Simulation summary

At the HSE06 hybrid DFT level, the (100) surface of Mn3Zn2Ga2 in C2/m (t_film = 9.0 Å) shows an average DOS within approximately ±0.2 eV of the Fermi level of 0.374 states/eV per atom, a near-E_F spin polarization of -29.59 % and a highest spin magnetic moment among all atomic sites of 3.977 μ_B. At the r2SCAN meta-GGA level, the (110) surface of Ta3VW2 in P4/mmm (t_film = 6.8 Å) shows an average DOS within approximately ±0.2 eV of the Fermi level of 1.158 states/eV per atom. At the BEEF-vdW level, the (100) surface of ZrPd2Cu in I4/mmm (t_film = 3.9 Å) (remark: doubtful) shows an average DOS within approximately ±0.2 eV of the Fermi level of 1.098 states/eV per atom. According to DFT-LDA, the (110) surface of MgAu8Al2 in C2/m (7.7 Å film) (remark: doubtful) has an average DOS within approximately ±0.2 eV of the Fermi level of 0.293 states/eV per atom.